First-principles data

With r2SCAN+rVV10, we obtain for H2 adsorbed on wurtzite CoO(0001) with 5.7 bridging OH per nm² (a model of cobalt's native oxide), carrying the product of MoO2Cl2 → MoO2Cl* + Cl* (1.40 nm² cell) a shortest distance from the molecule's H to the surface's Co of 2.95 Å and a net Bader charge of the adsorbed molecule of -0.01 e.